Compound; Space group; Case; Theory; Remark; Result
cubic Cu; Fm-3m; freestanding 1.07 nm thick membrane with (100) surface orientation, made, 6 ML, T = 300 K, I ∥ [011]; RPBE on rescaled r²SCAN geometries; not checked against measurements; "ballistic conductance per width (Fermi level shifted by -0.2 eV) 14.9 G₀/nm; ballistic conductance per width (Fermi level shifted by -0.1 eV) 15.1 G₀/nm; ballistic conductance per width (Fermi level shifted by +0.1 eV) 15.8 G₀/nm; ballistic conductance per width (Fermi level shifted by +0.2 eV) 16.0 G₀/nm"
NiSi; Pnma; free-standing 1.84 nm thick (010) film, 11 atomic layers, with 3.5 O atoms/nm² adsorbed in an ordered layer on the top face, 300 K, current along [001]; PBEsol on rescaled r²SCAN geometries; not checked against measurements; "ballistic conductance per width 8.09 G₀/nm; ballistic conductance per cross-sectional area 0.342 ×10¹⁵ S/m²; ratio to the bulk's ballistic conductance per area 0.670; ratio to the bulk's conductivity (at the same constant relaxation time) 0.375; ratio to the clean film's ballistic conductance (along the same crystal direction) 0.741"
cubic Al3Sc; Pm-3m; freestanding 0.71 nm thick membrane with (111) surface orientation, made, thickness: 3 atomic layers, top-side adsorbate: ordered N at 3.5 atoms/nm², temperature: 300 K, transport direction: [10-1]; r2SCAN meta-GGA; not checked against measurements; "ballistic conductance per width 3.79 G₀/nm; ballistic conductance per cross-sectional area 0.414 ×10¹⁵ S/m²; ratio to the bulk's ballistic conductance per area 0.725; ratio to the bulk's conductivity (at the same constant relaxation time) 0.330"
RuAl; Pm-3m; free-standing 1.04 nm thick (100) film, 7 atomic layers, both faces Al-terminated, with 5.6 N atoms/nm² adsorbed in an ordered layer on the top face, 300 K, current along [011]; RPBE on rescaled r²SCAN geometries; not checked against measurements; "ballistic conductance per width 7.38 G₀/nm; ballistic conductance per cross-sectional area 0.541 ×10¹⁵ S/m²; ratio to the bulk's ballistic conductance per area 0.408; ratio to the bulk's conductivity (at the same constant relaxation time) 0.437; ratio to the clean film's ballistic conductance (along the same crystal direction) 0.750"
cubic CoSi2; Fm-3m; freestanding 0.82 nm thick membrane with (111) surface orientation, made, atomic layers: 8, termination: Si on both faces, as-cut spacing to next Si layer: 1.53 Å, temperature: 300 K, transport direction: [1-21]; RPBE on rescaled r²SCAN geometries; not checked against measurements; "ballistic conductance per width (Fermi level shifted by -0.2 eV) 8.29 G₀/nm; ballistic conductance per width (Fermi level shifted by -0.1 eV) 7.47 G₀/nm; ballistic conductance per width (Fermi level shifted by +0.1 eV) 6.69 G₀/nm; ballistic conductance per width (Fermi level shifted by +0.2 eV) 7.09 G₀/nm"
cubic Ir; Fm-3m; freestanding 0.95 nm thick membrane with (110) surface orientation, made, 7 ML, T = 300 K, I ∥ [1-10]; PBEsol on rescaled r²SCAN geometries; not checked against measurements; "ballistic conductance per width (Fermi level shifted by -0.2 eV) 20.1 G₀/nm; ballistic conductance per width (Fermi level shifted by -0.1 eV) 20.7 G₀/nm; ballistic conductance per width (Fermi level shifted by +0.1 eV) 19.0 G₀/nm; ballistic conductance per width (Fermi level shifted by +0.2 eV) 19.5 G₀/nm"
cubic Pt; Fm-3m; freestanding 0.23 nm thick membrane with (111) surface orientation, made, 1 monolayer, 300 K, transport along [10-1]; PBEsol + non-self-consistent spin-orbit coupling; not checked against measurements; "ballistic conductance per width (Fermi level shifted by -0.2 eV) 6.10 G₀/nm; ballistic conductance per width (Fermi level shifted by -0.1 eV) 5.05 G₀/nm; ballistic conductance per width (Fermi level shifted by +0.1 eV) 6.32 G₀/nm; ballistic conductance per width (Fermi level shifted by +0.2 eV) 5.83 G₀/nm"
cubic NiAl; Pm-3m; freestanding 0.61 nm thick membrane with (110) surface orientation, made, thickness: 3 atomic layers, top-side adsorbate: ordered N at 8.6 atoms/nm², temperature: 300 K, transport direction: [001]; PBEsol on rescaled r²SCAN geometries; not checked against measurements; "ballistic conductance per width (Fermi level shifted by -0.2 eV) 5.19 G₀/nm; ballistic conductance per width (Fermi level shifted by -0.1 eV) 4.73 G₀/nm; ballistic conductance per width (Fermi level shifted by +0.1 eV) 6.49 G₀/nm; ballistic conductance per width (Fermi level shifted by +0.2 eV) 6.29 G₀/nm"
cubic CoSi; P213; freestanding 0.66 nm thick membrane with (100) surface orientation, made, 12 atomic layers, Co/Si termination on both surfaces, each cut 0.87 Å above the next Co/Si layer, ordered O adlayer on the top surface at 5.2 atoms/nm², T = 300 K, transport along the higher-conductance in-plane <100> direction; r2SCAN meta-GGA; "not checked against measurements; magnetic here, unlike the bulk, perhaps spuriously"; "ballistic conductance per width 2.56 G₀/nm; ballistic conductance per cross-sectional area 0.302 ×10¹⁵ S/m²; ratio to the bulk's ballistic conductance per area 4.60; ratio to the bulk's conductivity (at the same constant relaxation time) 6.27; share of the ballistic conductance in the majority spin channel 63 %"
hexagonal TaN; P-6m2; freestanding 0.73 nm thick membrane with (11-20) surface orientation, made, 5 ML, T = 300 K, I ∥ [0001]; RPBE on rescaled r²SCAN geometries; "not checked against measurements; functionals differ widely on its moments; very sensitive to the Fermi level"; "ballistic conductance per width (Fermi level shifted by -0.2 eV) 5.78 G₀/nm; ballistic conductance per width (Fermi level shifted by -0.1 eV) 5.72 G₀/nm; ballistic conductance per width (Fermi level shifted by +0.1 eV) 4.10 G₀/nm; ballistic conductance per width (Fermi level shifted by +0.2 eV) 4.52 G₀/nm"
NiSi2; Fm-3m; free-standing 0.62 nm thick (111) film, 6 atomic layers, both faces Si-terminated and cut 0.78 Å above the next Ni layer, with 8 Cl atoms/nm² adsorbed in an ordered layer on the top face, 300 K, current along [1-21]; r2SCAN meta-GGA; not checked against measurements; "ballistic conductance per width (Fermi level shifted by -0.2 eV) 7.16 G₀/nm; ballistic conductance per width (Fermi level shifted by -0.1 eV) 7.08 G₀/nm; ballistic conductance per width (Fermi level shifted by +0.1 eV) 3.74 G₀/nm; ballistic conductance per width (Fermi level shifted by +0.2 eV) 3.39 G₀/nm"
CuAl2; I4/mcm; free-standing 3.11 nm thick (110) film, 29 atomic layers, both faces Al-terminated and cut 1.35 Å above the next Al layer, 300 K, current along [1-1-1]; PBEsol on rescaled r²SCAN geometries; not checked against measurements; "ballistic conductance per width 32.9 G₀/nm; ballistic conductance per cross-sectional area 0.819 ×10¹⁵ S/m²; ratio to the bulk's ballistic conductance per area 0.833; ratio to the bulk's conductivity (at the same constant relaxation time) 0.667"
tetragonal NbAs; I41md; freestanding 1.77 nm thick membrane with (001) surface orientation, made, asymmetric slab of 12 atomic layers, ordered N adlayer (8.3 atoms/nm²) on the Nb-terminated top surface, 300 K, transport along the higher-conductivity in-plane <100> direction; PBEsol on rescaled r²SCAN geometries; not checked against measurements; "ballistic conductance per width 7.53 G₀/nm; ballistic conductance per cross-sectional area 0.333 ×10¹⁵ S/m²; ratio to the bulk's ballistic conductance per area 6.12; ratio to the bulk's conductivity (at the same constant relaxation time) 4.65; ratio to the clean film's ballistic conductance (along the same crystal direction) 0.985"
hexagonal VSi2; P6222; freestanding 0.63 nm thick membrane with (0001) surface orientation, made, 3 ML, T = 300 K, I ∥ [10-10]; RPBE on rescaled r²SCAN geometries; not checked against measurements; "ballistic conductance per width 2.38 G₀/nm; ballistic conductance per cross-sectional area 0.288 ×10¹⁵ S/m²; ratio to the bulk's ballistic conductance per area 0.702; ratio to the bulk's conductivity (at the same constant relaxation time) 0.983; share of the ballistic conductance in the majority spin channel 33 %"
cubic Rh; Fm-3m; freestanding 1.1 nm thick membrane with (111) surface orientation, made, thickness: 5 atomic layers, top-side adsorbate: ordered H at 8 atoms/nm², temperature: 300 K, transport direction: [1-21]; RPBE on rescaled r²SCAN geometries; "not checked against measurements; functionals differ widely on its moments"; "ballistic conductance per width (Fermi level shifted by -0.2 eV) 24.4 G₀/nm; ballistic conductance per width (Fermi level shifted by -0.1 eV) 24.3 G₀/nm; ballistic conductance per width (Fermi level shifted by +0.1 eV) 23.1 G₀/nm; ballistic conductance per width (Fermi level shifted by +0.2 eV) 22.6 G₀/nm"
TiN; Fm-3m; free-standing 1.2 nm thick (110) film, 8 atomic layers, 300 K, current along [001]; r2SCAN meta-GGA; not checked against measurements; "ballistic conductance per width (Fermi level shifted by -0.2 eV) 13.7 G₀/nm; ballistic conductance per width (Fermi level shifted by -0.1 eV) 14.8 G₀/nm; ballistic conductance per width (Fermi level shifted by +0.1 eV) 16.0 G₀/nm; ballistic conductance per width (Fermi level shifted by +0.2 eV) 16.7 G₀/nm"